formula & method & d(Si_ads–Co_surf), shortest [angstrom] & nearest-neighbour distance from adsorbate Si to surface Si [angstrom] & d_F–Si of the adsorbed species [angstrom] & d_Si–Cl of the adsorbed species [angstrom] \\
\hline
SiClF surface species on a CoSi2(111) slab with silicon termination & rev-vdW-DF2 & 2.20 & 2.38 & 1.61 & 2.07 \\